With TASK, we obtain for cubic ordered RbMg0.5Cd0.5F3 (#225) a calculated smallest direct gap of 7.813 eV.
With DFT (LDA), we obtain for rhombohedral Zr4C3P (#166) a calculated band gap of 0.0 eV.
Calculations on tetragonal CoPd6Al (#123) with DFT-r2SCAN (remark: not the ground state) yield a volume of 14 Å³ per atom.
With DFT-PBEsol, we obtain for CaHgGe (P63/mmc) (remark: without LO-TO splitting) a highest zone-center phonon frequency of 222 cm⁻¹.